First-principles data

oxygen vacancy in amorphous In–Ga–Zn–O (In:Ga:Zn = 4:2:3), 168-atom model no. 6, E_F = E_CBM, chemical potential from ½O2; r2SCAN (remark: a learned potential made the glass; not checked against measurements; corrected for the glass's own relaxation); E_form,min + E_mig (long-range), charge +2 3.02 eV
oxygen vacancy in amorphous In–Ga–Zn–O (In:Ga:Zn = 5:1:6), 162-atom model no. 4, E_F = E_CBM, chemical potential from ½O2; HISS (remark: a learned potential made the glass; not checked against measurements); E_form,min + E_mig (long-range), charge +2 4.54 eV
oxygen vacancy in amorphous gallium–zinc oxide (Ga:Zn atomic ratio 1:1), 162-atom model no. 7, E_F = E_CBM, chemical potential from ½O2; r2SCAN (remark: a learned potential made the glass; not checked against measurements); E_form,min + E_mig (long-range), charge +2 4.58 eV
oxygen vacancy in amorphous indium–gallium oxide (In:Ga atomic ratio 2:1), 180-atom model no. 8, E_F = E_CBM, chemical potential from ½O2; DD-PBE0 (remark: a learned potential made the glass; not checked against measurements; the highest saddle's energy is only estimated); E_form,min + E_mig (long-range), charge +2 2.95 eV